First-principles data

CuBiCs₂Cl₆ (R3̄m)
functional: HSE06
calculated minimum direct band gap: 2.87 eV

Na2VF4 (Pbam)
functional: r²SCAN+U
calculated minimum direct band gap: 2.47 eV

ZrVF6 (R-3)
functional: r²SCAN+U
calculated minimum direct band gap: 2.48 eV

CuCdO2 (C2)
functional: HSE06
calculated minimum direct band gap: 2.11 eV

Lu₄SrO₇ (Cm)
functional: HSE06
calculated minimum direct band gap: 4.83 eV

KSbO2 (C2/c)
functional: HSE06
calculated minimum direct band gap: 2.93 eV

CaAl2O4 (Fd-3m)
functional: r²SCANh
calculated minimum direct band gap: 6.21 eV
crystallographic density Dx: 3.51 g/cm^3
formation energy with respect to competing phases: 153 meV/atom
experimental value: CaAl2O4 (P21/c): density 2.98 g/cm³ (printed as relative density)

Al₃LuSbSe₅ (P3̄1m)
functional: HSE06
calculated minimum direct band gap: 1.65 eV